DFT results

HSE06 gives a neutral Ge-site vacancy (VGe) (site 3 of 15) in triclinic Ge15C in P1, No. 1 (supercell size: 32 atoms) a DOS within ~0.4 eV of EF of 0.136 states/eV per atom.
r2SCAN predicts that Ba4Zn3Ge in Pmm2 has a DOS within ~0.4 eV of EF of 0.849 states/eV per atom.
r2SCAN gives a neutral Sc-site vacancy (VSc) (site 2 of 2) in tetragonal Sc4TiN5 in I4/mmm, No. 139 (supercell size: 50 atoms) a DOS within ~0.4 eV of EF of 0.093 states/eV per atom.
HSE06 gives hexagonal Mg3Ir2RhSn3 in P-62m, No. 189 a DOS within ~0.4 eV of EF of 0.343 states/eV per atom.
PBEsol predicts that a Hf-for-Nb substitution (HfNb) (site 2 of 2) in orthorhombic TaNb2WP4 in Pmm2, No. 25 (substitution level 1/8) has a DOS within ~0.4 eV of EF of 0.312 states/eV per atom.
rev-vdW-DF2 predicts that an Ag-for-Ir substitution (AgIr) in rhombohedral LaIrNi2 in R3m, No. 160 (substitution level 1/8) has a DOS within ~0.4 eV of EF of 0.872 states/eV per atom.
r2SCAN gives a neutral interstitial H atom (H_i) in tetragonal Ba2CuTeO6 in I4/mmm, No. 139 (supercell size: 30 atoms) a DOS within ~0.4 eV of EF of 0.138 states/eV per atom, a degree of spin polarisation around EF of -48.21 %, a total spin moment ms of the cell of 1.543 μB and a highest spin moment of any atom of 0.558 μB.
HSE06 gives a Pt-for-Ni substitution (PtNi) in shandite-type Ni3In2Se2 (substitution level 1/12) a DOS within ~0.4 eV of EF of 0.313 states/eV per atom.
HSE06 predicts that tetragonal Ti5MoCu2 in I4/mmm, No. 139 has a DOS within ~0.4 eV of EF of 0.965 states/eV per atom.
TM predicts that a neutral Se-on-Te antisite (4-fold site) in BaTeSe in Imm2 (36-atom cell) has a DOS within ~0.4 eV of EF of 0.182 states/eV per atom.
OFR2 predicts that a neutral Ni-site vacancy (VNi) in hexagonal LaNiGe in P6_3/mmc, No. 194 (supercell size: 24 atoms) has a DOS within ~0.4 eV of EF of 0.900 states/eV per atom.
PBEsol predicts that tetragonal PtPd3Ni4 in I4/mmm, No. 139 has a DOS within ~0.4 eV of EF of 1.512 states/eV per atom, a degree of spin polarisation around EF of -48.95 % and a highest spin moment of any atom of 0.759 μB.